{"formula": "CsI", "case": "(110) slab, about 11 Å thick, with K for the outermost Cs", "xc": "PBE", "ionisation energy [eV]": 5.41}